AgTaS3 (space group Pnma), (001) surface, 6.1 Å film | GGA-PBEsol | average nearest-neighbor distance ⟨dNN⟩: 2.351 angstrom | film thickness (nucleus to nucleus): 4.148 angstrom | minimum nearest-neighbour distance: 2.237 angstrom
Co, (0001) film, about 8 Å thick, with Ir for the outermost Co | GGA-PBEsol | average nearest-neighbor distance ⟨dNN⟩: 2.435 angstrom | thickness between the outermost atoms: 6.258 angstrom | nearest-neighbour distance from a substitution site to the rest of the slab: 2.574 angstrom
rock-salt CdTe (space group Fm-3m), (110) surface, 8.6 Å film | GGA-PBE | average nearest-neighbor distance ⟨dNN⟩: 2.865 angstrom | film thickness (nucleus to nucleus): 6.891 angstrom | minimum nearest-neighbour distance: 2.855 angstrom
ThRhGa (space group P6̄2m), (101̄0) face, 6.1 Å film | r²SCAN | average nearest-neighbor distance ⟨dNN⟩: 2.682 angstrom | film thickness (nucleus to nucleus): 4.815 angstrom | minimum nearest-neighbour distance: 2.570 angstrom
α-CV₂, (010) face, 11.4 Å film | GGA-PBEsol | average nearest-neighbor distance ⟨dNN⟩: 1.965 angstrom | film thickness (nucleus to nucleus): 9.803 angstrom | minimum nearest-neighbour distance: 1.917 angstrom
B31 NiSi, (100) face, 7.6 Å film | GGA-PBEsol | average nearest-neighbor distance ⟨dNN⟩: 2.263 angstrom | film thickness (nucleus to nucleus): 6.628 angstrom | minimum nearest-neighbour distance: 2.230 angstrom
rock-salt SrS (space group Fm-3m), (110) surface, 8.5 Å film | r²SCAN | average nearest-neighbor distance ⟨dNN⟩: 2.894 angstrom | film thickness (nucleus to nucleus): 6.323 angstrom | minimum nearest-neighbour distance: 2.879 angstrom
RuCoAl₄ (space group R3̄m), (112̄0) face, 6.1 Å film | GGA-PBEsol | average nearest-neighbor distance ⟨dNN⟩: 2.413 angstrom | film thickness (nucleus to nucleus): 4.260 angstrom | minimum nearest-neighbour distance: 2.366 angstrom
TiO2 (space group Pnma), (001) surface, 13.6 Å film | GGA-PBE | average nearest-neighbor distance ⟨dNN⟩: 1.852 angstrom | film thickness (nucleus to nucleus): 12.24 angstrom | minimum nearest-neighbour distance: 1.793 angstrom
B2 RuAl (space group Pm-3m), (110) surface, 6.3 Å film | GGA-PBEsol | average nearest-neighbor distance ⟨dNN⟩: 2.556 angstrom | film thickness (nucleus to nucleus): 4.173 angstrom | minimum nearest-neighbour distance: 2.550 angstrom
TiTaCo₂Si₂ (space group Pmn2₁), (100) face, 7.3 Å film | GGA-PBEsol | average nearest-neighbor distance ⟨dNN⟩: 2.328 angstrom | film thickness (nucleus to nucleus): 5.864 angstrom | minimum nearest-neighbour distance: 2.234 angstrom
WC-type NbN (space group P6̄m2), (112̄0) face, 14.6 Å film | LDA | average nearest-neighbor distance ⟨dNN⟩: 2.159 angstrom | film thickness (nucleus to nucleus): 12.95 angstrom | minimum nearest-neighbour distance: 2.032 angstrom
Y2Sc3N5, (100) film, about 10 Å thick ({211} on the underlying cubic axes), with Lu for the outermost Y | GGA-PBEsol | average nearest-neighbor distance ⟨dNN⟩: 2.120 angstrom | thickness between the outermost atoms: 8.075 angstrom | nearest-neighbour distance from a substitution site to the rest of the slab: 2.093 angstrom
AlAs, (001) film, about 8 Å thick, with In for the outermost Al | GGA-PBE | average nearest-neighbor distance ⟨dNN⟩: 2.652 angstrom | thickness between the outermost atoms: 5.599 angstrom | nearest-neighbour distance from a substitution site to the rest of the slab: 2.652 angstrom
orthorhombic RuB₂, (100) face, 8.5 Å film | GGA-PBEsol | average nearest-neighbor distance ⟨dNN⟩: 1.882 angstrom | film thickness (nucleus to nucleus): 6.972 angstrom | minimum nearest-neighbour distance: 1.704 angstrom
La2Al2I (space group P63/mmc), (11-20) surface, 8.7 Å film | GGA-PBEsol | average nearest-neighbor distance ⟨dNN⟩: 2.953 angstrom | film thickness (nucleus to nucleus): 6.817 angstrom | minimum nearest-neighbour distance: 2.546 angstrom
B1 CaTe, (001) face, 12.6 Å film | GGA-PBEsol | average nearest-neighbor distance ⟨dNN⟩: 3.114 angstrom | film thickness (nucleus to nucleus): 9.631 angstrom | minimum nearest-neighbour distance: 3.074 angstrom
Tl₂CdGeTe₄ (space group I4̄2m), (100) face, 8.3 Å film | r²SCAN | average nearest-neighbor distance ⟨dNN⟩: 2.845 angstrom | film thickness (nucleus to nucleus): 7.239 angstrom | minimum nearest-neighbour distance: 2.589 angstrom
CoSi₂, (110)-oriented film, about 10 Å thick, with Ni for the outermost Co | GGA-PBEsol | average nearest-neighbor distance ⟨dNN⟩: 2.295 angstrom | thickness between the outermost atoms: 7.773 angstrom | nearest-neighbour distance from a substitution site to the rest of the slab: 2.274 angstrom
Ti₂NP (space group R3̄m), (112̄0) face, 6.4 Å film | GGA-PBE | average nearest-neighbor distance ⟨dNN⟩: 2.150 angstrom | film thickness (nucleus to nucleus): 5.458 angstrom | minimum nearest-neighbour distance: 2.040 angstrom
InScNP (space group R3m), (112̄0) face, 5.6 Å film | GGA-PBEsol | average nearest-neighbor distance ⟨dNN⟩: 2.155 angstrom | film thickness (nucleus to nucleus): 4.647 angstrom | minimum nearest-neighbour distance: 1.952 angstrom
half-Heusler NiMnSb, (110) face, 6.3 Å film | GGA-PBE | average nearest-neighbor distance ⟨dNN⟩: 2.506 angstrom | film thickness (nucleus to nucleus): 4.412 angstrom | minimum nearest-neighbour distance: 2.422 angstrom
L12 AuCu₃, (111) face, 8.7 Å film | GGA-PBE | average nearest-neighbor distance ⟨dNN⟩: 2.625 angstrom | film thickness (nucleus to nucleus): 6.669 angstrom | minimum nearest-neighbour distance: 2.592 angstrom
In₃GaAlP₅ (space group R3m), (112̄0) face, 8.1 Å film | r²SCAN | average nearest-neighbor distance ⟨dNN⟩: 2.412 angstrom | film thickness (nucleus to nucleus): 6.829 angstrom | minimum nearest-neighbour distance: 2.319 angstrom
2H ε-GaSe, nanosheet, 3 layers | PBE+D3(BJ) | average nearest-neighbor distance ⟨dNN⟩: 2.468 angstrom | thickness between the outermost atoms: 20.71 angstrom | avg. interlayer spacing: 7.944 angstrom
ZrTa₂Si₆ (space group C222), (001) face, 13.4 Å film | GGA-PBE | average nearest-neighbor distance ⟨dNN⟩: 2.596 angstrom | film thickness (nucleus to nucleus): 11.31 angstrom | minimum nearest-neighbour distance: 2.572 angstrom
HfCd (space group P4/nmm), (110) surface, 8.6 Å film | GGA-PBEsol | average nearest-neighbor distance ⟨dNN⟩: 2.967 angstrom | film thickness (nucleus to nucleus): 6.304 angstrom | minimum nearest-neighbour distance: 2.940 angstrom
HgMg₃S₂Se₂ (space group P3m1), (112̄0) face, 10.4 Å film | r²SCAN | average nearest-neighbor distance ⟨dNN⟩: 2.467 angstrom | film thickness (nucleus to nucleus): 8.799 angstrom | minimum nearest-neighbour distance: 2.345 angstrom
C40 TaGe₂, (0001) face, 4.5 Å film | GGA-PBEsol | average nearest-neighbor distance ⟨dNN⟩: 2.618 angstrom | film thickness (nucleus to nucleus): 2.533 angstrom | minimum nearest-neighbour distance: 2.618 angstrom
Pb₄CdTe₅ (space group I4/m), (110) face, 7.1 Å film | r²SCAN | average nearest-neighbor distance ⟨dNN⟩: 2.944 angstrom | film thickness (nucleus to nucleus): 5.255 angstrom | minimum nearest-neighbour distance: 2.800 angstrom
PtPdSi₂ (space group P2₁/m), (010) face, 7.2 Å film | GGA-PBE | average nearest-neighbor distance ⟨dNN⟩: 2.404 angstrom | film thickness (nucleus to nucleus): 5.312 angstrom | minimum nearest-neighbour distance: 2.362 angstrom
Na₂PtO₂ (space group Immm), (010) face, 9.3 Å film | GGA-PBE | average nearest-neighbor distance ⟨dNN⟩: 2.150 angstrom | film thickness (nucleus to nucleus): 6.917 angstrom | minimum nearest-neighbour distance: 2.063 angstrom